[PBEsol] SrPbH2O2ClBr (space group P3m1), -0.8% uniaxial strain along [11-20]: mean atomic volume = 18.9 Å³ per atom
[GFN1-xTB (tight binding)] HfSi₃C₄ (space group Amm2), Pm ordering: mean atomic volume = 12.5 Å³ per atom